DFT results

Ru migration by the interstitial mechanism in HfSiO4 [I41/amd] (path: the lowest for long-range travel along one line, charge +2) was studied in DFT (r2SCAN) (remark: a change of spin could lower the barrier; the supercell may bias an open shell's anisotropy; a doubtful electronic state; not checked against measurements), where its diffusion barrier at -1.5% volume change under isotropic (hydrostatic) strain equals 2.253 eV, its diffusion barrier at +1.5% volume change under isotropic (hydrostatic) strain equals 1.971 eV, its migration energy at -2% biaxial strain in the (001) plane equals 2.594 eV, its migration energy at +2% biaxial strain in the (001) plane equals 1.566 eV, its lowest migration barrier over all orientations with uniaxial stress along [100] giving -1% strain equals 2.288 eV and its lowest migration barrier over all orientations with uniaxial stress along [100] giving +1% strain equals 2.042 eV.